- AuCu2In4 [No. 2]: HSE06 calculated bandgap energy 0.0 eV